| Compound | System | Method | Remark | Adsorption energy (negative if bound) [eV] |
|---|---|---|---|---|
| GaMe3 adsorbed on amorphous SiO2 with 2.1 OSiMe3 and 2.1 OH per nm² | adsorbed without dissociation, 0.69/nm² | ωB97M-V//r2SCAN+rVV10 | not checked against measurements; distant slab atoms move, so it may depend on the cell's size; one small patch, and a learned potential made the glass; the surface is metastable, as it has a lower form | -0.83 |
| SiBr4 adsorbed on Si(100)-(2×1), with one H on each dimer atom | coverage 0.85 per nm², intact | r2SCAN+rVV10 | not checked against measurements | -0.36 |
| SiH3(NiPr2) adsorbed on hydroxylated α-Al2O3(0001), with 15.3 bridging OH per nm² | coverage 0.73 per nm², intact | ωB97M-V//r2SCAN+rVV10 | not checked against measurements | -0.74 |